DFT results

Crystal; Space group; Functional; Remark; Formation energy per atom [eV per atom]
Mg2TaAlB8; P6/mmm, no. 191; rev-vdW-DF2; -; -0.28
Be5Sc; P6/mmm, no. 191; DFT (PBEsol); -; -0.20
Mn2FeSn; F-43m, no. 216; MS-B86bl; doubtful: it includes the strain energy of another functional's geometry; 0.12
Ba2PdO4; Cmmm, no. 65; r2SCAN+D3(BJ)-ATM; -; -1.83
Sn3Ge3Se2Te4; Cm; r2SCAN meta-GGA; -; -0.18
KBiS2; P-3m1; HSE06 hybrid DFT; -; -0.78
Li4OI2; I4/mmm, no. 139; r2SCAN meta-GGA; -; -1.68
Bi4S4I3Cl; P3m1, no. 156; HSE06+D3(BJ); -; -0.66